1. wurtzite Al0.75Sc0.25N with 8.33% La on the cation sublattice, film orientation (0001), -3% biaxial strain, single quasi-random Al32Sc12La4N48 supercell, mono-domain: GGA-PBEsol (remark: the same calculation in r2SCAN+rVV10 missed its lab check) d33,f (clamped film, out-of-plane) 7.18 pm/V
2. polar orthorhombic HfO2 with Sn substituting for 18.8% of the cations, cell and ions relaxed to zero stress, single Hf26Sn6O64 SQS cell, single-domain state, 1 along the long axis, 3 along P measured from the fluorite phase: r2SCAN meta-GGA (remark: not checked against measurements) piezoelectric strain coefficient d33,f of a laterally clamped film, along c -7.14 pm/V
3. polar o-Hf0.5Zr0.5O2 with 3.12% of the cations replaced by Sr and 1.56% of the O sites left vacant as compensation, (001) film, -1% biaxial strain, Zr16Hf15SrO63 SQS cell, single domain, axis 1 = long axis, axis 3 ∥ P (fluorite reference): r²SCAN+rVV10 (remark: not checked against measurements) d33,f (clamped film, out-of-plane) -3.20 pm/V
4. wurtzite Al0.67Sc0.33N with 8.33% La on the cation sublattice, film orientation (0001), -2% biaxial strain, single quasi-random Al28Sc16La4N48 supercell, mono-domain: r²SCAN+rVV10 (remark: this method missed its lab check) d33,f (clamped film, out-of-plane) 7.98 pm/V
5. wurtzite AlN with Mg on 16.7% of the cation sites and Ta on 8.33% of the cation sites, (0001) film at -3% biaxial strain, one quasi-random Al36Mg8Ta4N48 cell, single domain: DFT-LDA (remark: the same calculation in r2SCAN+rVV10 missed its lab check) d33,f (clamped film, out-of-plane) 3.56 pm/V
6. polar o-Hf0.5Zr0.5O2 with 6.25% of the cations replaced by La and 1.56% of the O sites left vacant as compensation, (111) film, -3% biaxial strain, Hf15Zr15La2O63 SQS cell, single domain, axis 1 = long axis, axis 3 ∥ P (fluorite reference): GGA-PBEsol (remark: not checked against measurements) d33,f (clamped film, out-of-plane) -8.34 pm/V
7. polar o-HfO2 with 6.25% of the cations replaced by Mg and 3.12% of the O sites left vacant as compensation, (111) film, 0% biaxial strain, Hf30Mg2O62 SQS cell, single domain, axis 1 = long axis, axis 3 ∥ P (fluorite reference): DFT-LDA (remark: not checked against measurements) d33,f (clamped film, out-of-plane) -0.29 pm/V
8. wurtzite GaN with Sc on 25% of the cation sites, (0001) film at +3% biaxial strain, one quasi-random Ga36Sc12N48 cell, single domain: r2SCAN meta-GGA (remark: the same calculation in r2SCAN+rVV10 missed its lab check) d33,f (clamped film, out-of-plane) 10.70 pm/V
9. polar orthorhombic HfO2 with Ce substituting for 6.25% of the cations, (111) film, +3% biaxial strain, Hf30Ce2O64 SQS cell, single domain, axis 1 = long axis, axis 3 ∥ P (fluorite reference): r²SCAN+rVV10 (remark: not checked against measurements; functionals disagree widely) d33,f (clamped film, out-of-plane) -0.75 pm/V
10. AlN (wurtzite), Ca content 8.33% and Ti content 8.33% of cation sites, film orientation (0001), +1% biaxial strain, single quasi-random Al40Ca4Ti4N48 supercell, mono-domain: DFT-LDA (remark: the same calculation in r2SCAN+rVV10 missed its lab check) d33,f (clamped film, out-of-plane) 8.32 pm/V
11. polar o-ZrO2 with 6.25% of the cations replaced by In and 1.56% of the O sites left vacant as compensation, (001) film, -2% biaxial strain, Zr30In2O63 SQS cell, single domain, axis 1 = long axis, axis 3 ∥ P (fluorite reference): DFT-LDA (remark: not checked against measurements; functionals disagree widely) d33,f (clamped film, out-of-plane) -2.23 pm/V
12. AlN (wurtzite), Mg content 8.33% and Ti content 8.33% of cation sites, film orientation (0001), -2% biaxial strain, single quasi-random Al40Mg4Ti4N48 supercell, mono-domain: r2SCAN meta-GGA (remark: the same calculation in r2SCAN+rVV10 missed its lab check) d33,f (clamped film, out-of-plane) 3.61 pm/V
13. AlN (wurtzite), Zn content 8.33% and Hf content 8.33% of cation sites, film orientation (0001), +2% biaxial strain, single quasi-random Al40Zn4Hf4N48 supercell, mono-domain: r2SCAN meta-GGA (remark: the same calculation in r2SCAN+rVV10 missed its lab check) d33,f (clamped film, out-of-plane) 7.98 pm/V
14. polar o-Hf0.5Zr0.5O2 with 6.25% of the cations replaced by Ga and 1.56% of the O sites left vacant as compensation, (001) film, +2% biaxial strain, Hf15Zr15Ga2O63 SQS cell, single domain, axis 1 = long axis, axis 3 ∥ P (fluorite reference): r2SCAN meta-GGA (remark: not checked against measurements) d33,f (clamped film, out-of-plane) -5.43 pm/V
15. wurtzite AlN, (0001) film at -1% biaxial strain, single domain: r²SCAN+rVV10 (remark: not checked against measurements) d33,f (clamped film, out-of-plane) 3.23 pm/V
16. polar orthorhombic (Pca21) Hf0.5Zr0.5O2 with Sr on 6.25% of the cation sites and compensating vacancies on 3.12% of the O sites, (001) film at -2% biaxial strain, one quasi-random Hf15Zr15Sr2O62 cell, single domain, axis 1 the long one and 3 along the polarization as counted from fluorite: GGA-PBEsol (remark: not checked against measurements; functionals disagree widely) d33,f (clamped film, out-of-plane) -2.61 pm/V